First-principles data

Crystal, Space group, System, Functional, Remark, Result
MgO, -, "pair made of Na on the Mg site and B on the Mg site, charge -1, spin 1/2, about Cs symmetry, nucleus: O with 1 B at 1.57 Å and 5 Mg at 2.08 to 2.32 Å, 1.57 Å from the atom with the most spin", r²SCAN on HSE06 geometries, in a test radical the isotropic part was over 25% off the all-electron value, ¹⁷O A_iso -73.5 MHz; uniaxial hyperfine constant b of the oxygen-17 nucleus (A∥ = a + 2b) -5.51 MHz
α-Al2O3, R-3c, "pair made of Zn on the Al site and Ga on the Al site, charge 0, spin 1/2, about C1 symmetry, nucleus: O with 3 Al at 1.88 to 2.02 Å, with the most spin", HSE06 hybrid DFT, "HSE06, which gave the structure, may spread the hole too far", ¹⁷O A_iso -44.5 MHz; uniaxial hyperfine constant b of the oxygen-17 nucleus (A∥ = a + 2b) -99.1 MHz; ¹⁷O nuclear quadrupole coupling e²Qq/h -10.9 MHz; electric field gradient asymmetry parameter 0.28; spin density integrated over the atom's Voronoi cell 0.619 electrons; PAW-sphere s spin population of the atom 0.010 electrons
monoclinic ZrO2, P21/c, "Ge on Zr's site next to Sr on Zr's site, charge -1, spin 1/2, about C1 symmetry, nucleus: O with 3 Zr at 2.05 to 2.18 Å, 2.72 Å from the atom with the most spin", r²SCAN on HSE06 geometries, this charge is never the stable one; in a test radical the isotropic part was over 25% off the all-electron value, ¹⁷O A_iso -3.56 MHz; uniaxial hyperfine constant b of the oxygen-17 nucleus (A∥ = a + 2b) -3.20 MHz
monoclinic HfO2, -, "pair made of Ta on the Hf site and C on the O site, charge +2, spin 1/2, on the O site with 3 Hf at a mean 2.08 Å, about C1 symmetry, nucleus: O with 3 Hf at 2.05 to 2.10 Å, 2.8 Å from the atom with the most spin", HSE06 hybrid DFT, -, ¹⁷O A_iso -8.28 MHz; uniaxial hyperfine constant b of the oxygen-17 nucleus (A∥ = a + 2b) -3.21 MHz; ¹⁷O nuclear quadrupole coupling e²Qq/h -0.81 MHz; electric field gradient asymmetry parameter 0.65; spin density integrated over the atom's Voronoi cell 0.020 electrons; PAW-sphere s spin population of the atom 0.001 electrons
α-quartz SiO2, -, "pair made of K in an interstitial position and Al on the Si site, charge +1, spin 1/2, about C1 symmetry, nucleus: O with 2 Si at 1.61 to 1.62 Å, 2.56 Å from the atom with the most spin", r²SCAN on HSE06 geometries, "HSE06, which gave the structure, may spread the hole too far; in a test radical the isotropic part was over 25% off the all-electron value", ¹⁷O A_iso -15.1 MHz; uniaxial hyperfine constant b of the oxygen-17 nucleus (A∥ = a + 2b) -12.4 MHz
cubic Y2O3, Ia-3, "Bi on Y's site, charge -3, spin 1/2, on the Y site with 6 O at a mean 2.28 Å, about C1 symmetry, nucleus: O with 4 Y at 2.23 to 2.33 Å, 3.49 Å from the atom with the most spin", HSE06 hybrid DFT, this charge is never the stable one, ¹⁷O A_iso -13.2 MHz; uniaxial hyperfine constant b of the oxygen-17 nucleus (A∥ = a + 2b) -3.15 MHz; ¹⁷O nuclear quadrupole coupling e²Qq/h -1.19 MHz; electric field gradient asymmetry parameter 0.41; spin density integrated over the atom's Voronoi cell 0.037 electrons; PAW-sphere s spin population of the atom 0.002 electrons
rutile SnO2, P4_2/mnm, "Sc on the Sn site, charge +1, spin 1, about C2v symmetry, nucleus: O with 2 Sn at 2.18 Å and 1 Sc at 2.27 Å, with the most spin, mean of 2 alike", DD-PBE0 on HSE06 geometries, -, ¹⁷O A_iso -25.4 MHz; uniaxial hyperfine constant b of the oxygen-17 nucleus (A∥ = a + 2b) -65.4 MHz; ¹⁷O nuclear quadrupole coupling e²Qq/h -13.8 MHz; spin density integrated over the atom's Voronoi cell 0.894 electrons
h-BN, P6_3/mmc, "pair made of Si on the B site and O on the N site, at the measured lattice, charge -1, spin 1/2, about C1 symmetry, nucleus: O with 2 B at 1.39 to 1.40 Å, part of the defect, 2.37 Å from the atom with the most spin", HSE06 hybrid DFT, this charge is never the stable one, ¹⁷O A_iso -80.2 MHz; uniaxial hyperfine constant b of the oxygen-17 nucleus (A∥ = a + 2b) -9.43 MHz; ¹⁷O nuclear quadrupole coupling e²Qq/h -5.53 MHz; electric field gradient asymmetry parameter 0.66; spin density integrated over the atom's Voronoi cell 0.079 electrons; PAW-sphere s spin population of the atom 0.008 electrons
beta-Ga2O3, -, "pair made of Cl on the O site and Be on the Ga site, charge +1, spin 1/2, on the Ga site with 4 O at a mean 1.84 Å and the O site with 3 Ga at a mean 1.91 Å, about C1 symmetry, nucleus: O with 1 Be at 1.68 Å and 2 Ga at 1.94 to 2.10 Å, with the most spin", PBEsol on HSE06 geometries, -, ¹⁷O A_iso -38.9 MHz; uniaxial hyperfine constant b of the oxygen-17 nucleus (A∥ = a + 2b) -75.4 MHz; ¹⁷O nuclear quadrupole coupling e²Qq/h -4.21 MHz; spin density integrated over the atom's Voronoi cell 0.484 electrons
HfZrO4, Pc, "La on Hf's site next to a vacancy of O, polar orthorhombic phase, Hf and Zr in alternate (001) planes, charge -2, spin 1/2, on the O site with 2 Hf and 1 Zr at a mean 2.11 Å, about C1 symmetry, nucleus: O with 2 Zr at 2.04 to 2.12 Å and 1 Hf at 2.07 Å, 6.22 Å from the atom with the most spin", r²SCAN on HSE06 geometries, in a test radical the isotropic part was over 25% off the all-electron value, ¹⁷O A_iso -10.1 MHz; uniaxial hyperfine constant b of the oxygen-17 nucleus (A∥ = a + 2b) -3.25 MHz
hafnon (HfSiO4), -, "pair made of an O monovacancy and Al on the Si site, charge 0, spin 1/2, about Cs symmetry, nucleus: O with 1 Al at 1.72 Å and 2 Hf at 2.04 to 2.20 Å, 1.72 Å from the atom with the most spin, mean of 2 alike", DD-PBE0 on HSE06 geometries, -, ¹⁷O A_iso -14.6 MHz; uniaxial hyperfine constant b of the oxygen-17 nucleus (A∥ = a + 2b) -3.80 MHz; ¹⁷O nuclear quadrupole coupling e²Qq/h 1.65 MHz; spin density integrated over the atom's Voronoi cell 0.023 electrons
InGaZnO4, P2/m, "pair made of Li on the Zn site and a Ga-on-Zn antisite defect, Ga and Zn ordered in rows, charge +1, spin 1/2, about C1 symmetry, nucleus: O with 1 Ga at 1.92 Å, 1 Li at 2.01 Å and 1 Zn at 2.04 Å, with the most spin", HSE06 hybrid DFT, -, ¹⁷O A_iso -50.0 MHz; uniaxial hyperfine constant b of the oxygen-17 nucleus (A∥ = a + 2b) -127 MHz; ¹⁷O nuclear quadrupole coupling e²Qq/h -13.8 MHz; electric field gradient asymmetry parameter 0.34; spin density integrated over the atom's Voronoi cell 0.842 electrons; PAW-sphere s spin population of the atom 0.012 electrons
sinoite (Si2N2O), -, "pair made of P on the Si site and C on the N site, charge -1, spin 1/2, about C1 symmetry, nucleus: O with 1 Si at 1.63 Å and 1 P at 1.74 Å, 1.74 Å from the atom with the most spin", DD-PBE0 on HSE06 geometries, this charge is never the stable one, ¹⁷O A_iso -124 MHz; uniaxial hyperfine constant b of the oxygen-17 nucleus (A∥ = a + 2b) -25.8 MHz; ¹⁷O nuclear quadrupole coupling e²Qq/h -5.36 MHz; spin density integrated over the atom's Voronoi cell 0.167 electrons
rutile (TiO2), -, "Co on the Ti site, charge +2, spin 3/2, about Cs symmetry, nucleus: O with 3 Ti at 1.91 to 2.01 Å, 4.36 Å from the atom with the most spin, mean of 2 alike", DD-PBE0 on HSE06 geometries, "a lower, rearranged state exists", ¹⁷O A_iso -0.96 MHz; uniaxial hyperfine constant b of the oxygen-17 nucleus (A∥ = a + 2b) -1.10 MHz; ¹⁷O nuclear quadrupole coupling e²Qq/h 1.46 MHz; spin density integrated over the atom's Voronoi cell 0.017 electrons
GaN, -, "pair made of O on the N site and Li on the Ga site, charge +1, spin 1, about C1 symmetry, nucleus: O with 1 Li at 1.91 Å and 3 Ga at 1.95 to 1.98 Å, part of the defect, 3.45 Å from the atom with the most spin", DD-PBE0 on HSE06 geometries, -, ¹⁷O A_iso 0.03 MHz; uniaxial hyperfine constant b of the oxygen-17 nucleus (A∥ = a + 2b) -0.44 MHz; ¹⁷O nuclear quadrupole coupling e²Qq/h 4.05 MHz; spin density integrated over the atom's Voronoi cell 0.006 electrons
hexagonal La2O3, P-3m1, "Co on La's site, charge +3, spin 5/2, about Cs symmetry, nucleus: O with 1 Co at 1.79 Å and 3 La at 2.65 to 3.21 Å, 1.79 Å from the atom with the most spin", PBEsol on HSE06 geometries, "a lower, rearranged state exists; not a gapped ground state in this method", ¹⁷O A_iso -9.05 MHz; uniaxial hyperfine constant b of the oxygen-17 nucleus (A∥ = a + 2b) 3.13 MHz; ¹⁷O nuclear quadrupole coupling e²Qq/h 0.92 MHz; spin density integrated over the atom's Voronoi cell 0.404 electrons